DFT results

At the HSE level, the Si_{C}–Si_{C} pair in 4H-silicon carbide [P6₃mc, #186] (4H polytype, charge +1, spin 1/2, on the hexagonal site of C and the hexagonal site of C, about Cs symmetry, nucleus: Si with 2 C at 1.81 Å and 2 Si at 2.17 Å, 2.17 Å from the atom with the most spin) (remark: the isotropic part lacks core polarization) shows a principal ²⁹Si hyperfine value (smallest in size) of -0.11 MHz, a principal ²⁹Si hyperfine value (middle in size) of 0.86 MHz and a principal ²⁹Si hyperfine value (largest in size) of -72.6 MHz.